DFT results

tetragonal ZnGeAs2(101)/TiO2(110) (P4_2/mnm) heterointerface by r2SCAN+rVV10 with HSE06 band edges → Ev(film) - Ev(substrate) 2.81 eV, Ec(film) - Ec(substrate) 0.455 eV
Pna21 CdP2(100) on F-43m InP(100) by r2SCAN+rVV10 with HSE06 band edges → Ev(film) - Ev(substrate) -0.152 eV, Ec(film) - Ec(substrate) 0.583 eV
Cm AlGa3N4(010) [wurtzite (11-20)] on P63mc AlN(11-20) by r2SCAN+rVV10 with HSE06 band edges → Ev(film) - Ev(substrate) 0.598 eV, Ec(film) - Ec(substrate) -1.31 eV
monoclinic Bi2O3(010)/hexagonal WSe2(0001) heterointerface by r2SCAN+rVV10 with HSE06 band edges → Ev(film) - Ev(substrate) -0.764 eV, Ec(film) - Ec(substrate) 0.880 eV
tetragonal AgGaSe2(110)/tetragonal MgGeP2(110) heterointerface by r2SCAN+rVV10 with HSE06 band edges → Ev(film) - Ev(substrate) 0.109 eV, Ec(film) - Ec(substrate) -0.587 eV
P42/nmc ZrO2(100) on F-43m ZnS(100) by r2SCAN+rVV10 with HSE06 band edges → Ev(film) - Ev(substrate) -2.24 eV, Ec(film) - Ec(substrate) 0.0468 eV
cubic Na2Se(111)/hexagonal MoTe2(0001) heterointerface, coincidence cell 2 by r2SCAN+rVV10 with HSE06 band edges → Ev(film) - Ev(substrate) 0.00557 eV, Ec(film) - Ec(substrate) 1.74 eV
hexagonal SrIn2P2(0001)/rhombohedral Ca2PI(0001) heterointerface, coincidence cell 2 by r2SCAN+rVV10 with HSE06 band edges → Ev(film) - Ev(substrate) 0.965 eV, Ec(film) - Ec(substrate) -0.357 eV
rhombohedral TeO3(01-12)/monoclinic ScTaO4(010) heterointerface by r2SCAN+rVV10 with HSE06 band edges → Ev(film) - Ev(substrate) -1.15 eV, Ec(film) - Ec(substrate) -3.79 eV
F-43m GaAs(110) on R-3m TlSbTe2(10-14), fit 3 by r2SCAN+rVV10 with HSE06 band edges → Ev(film) - Ev(substrate) -0.0494 eV, Ec(film) - Ec(substrate) 1.15 eV
tetragonal PbTiO3(210)/tetragonal Cu2CdSiTe4(001) heterointerface by r2SCAN+rVV10 with HSE06 band edges → Ev(film) - Ev(substrate) -1.51 eV, Ec(film) - Ec(substrate) 0.204 eV
cubic CaF2(110)/tetragonal CuInS2(110) heterointerface by r2SCAN+rVV10 with HSE06 band edges → Ev(film) - Ev(substrate) -4.94 eV, Ec(film) - Ec(substrate) 3.37 eV
rhombohedral NaHoS2(10-14)/trigonal MgI2(01-11) heterointerface by r2SCAN+rVV10 with HSE06 band edges (remark: 4f levels left out) → Ev(film) - Ev(substrate) -0.167 eV, Ec(film) - Ec(substrate) -1.19 eV
orthorhombic SrCaGe(001)/hexagonal CdSe(10-10) heterointerface by r2SCAN+rVV10 with HSE06 band edges → Ev(film) - Ev(substrate) 1.62 eV, Ec(film) - Ec(substrate) 1.02 eV
tetragonal AlInAs2(001) [zincblende (100)]/tetragonal Cu2CdGeSe4(001) heterointerface by r2SCAN+rVV10 with HSE06 band edges → Ev(film) - Ev(substrate) 0.813 eV, Ec(film) - Ec(substrate) 1.38 eV
tetragonal AlInP2(100) [zincblende (110)]/orthorhombic Ca2SnO4(010) heterointerface, coincidence cell 3 by r2SCAN+rVV10 with HSE06 band edges → Ev(film) - Ev(substrate) 2.37 eV, Ec(film) - Ec(substrate) 0.0862 eV
P42/nmc ZrO2(001) on Fm-3m LuN(100) by r2SCAN+rVV10 with HSE06 band edges → Ev(film) - Ev(substrate) -3.58 eV, Ec(film) - Ec(substrate) 1.05 eV
orthorhombic AlO2H(100)/cubic ZnTe(100) heterointerface by r2SCAN+rVV10 with HSE06 band edges → Ev(film) - Ev(substrate) -3.59 eV, Ec(film) - Ec(substrate) 2.23 eV
monoclinic ZnV2O6(001)/TiO2(101) (P4_2/mnm) heterointerface by r2SCAN+rVV10 with HSE06 band edges → Ev(film) - Ev(substrate) -1.18 eV, Ec(film) - Ec(substrate) -0.971 eV
monoclinic Ta2O5(100)/HfO2(011) (Pbca) heterointerface by r2SCAN+rVV10 with HSE06 band edges → Ev(film) - Ev(substrate) -0.115 eV, Ec(film) - Ec(substrate) -1.44 eV
SiO2(001) (I-42d)/cubic Tl2PtCl6(111) heterointerface, coincidence cell 3 by r2SCAN+rVV10 with HSE06 band edges → Ev(film) - Ev(substrate) -1.82 eV, Ec(film) - Ec(substrate) 3.44 eV
rhombohedral KPrTe2(0001)/TiO2(101) (P4_2/mnm) heterointerface by r2SCAN+rVV10 with HSE06 band edges (remark: 4f levels left out) → Ev(film) - Ev(substrate) 3.13 eV, Ec(film) - Ec(substrate) 1.36 eV
tetragonal AlInP2(100) [zincblende (110)]/cubic Si(110) heterointerface, coincidence cell 3 by r2SCAN+rVV10 with HSE06 band edges → Ev(film) - Ev(substrate) -0.571 eV, Ec(film) - Ec(substrate) 0.500 eV
Fm-3m CaF2(111) on C2/c BiVO4(110) by r2SCAN+rVV10 with HSE06 band edges → Ev(film) - Ev(substrate) -2.84 eV, Ec(film) - Ec(substrate) 3.51 eV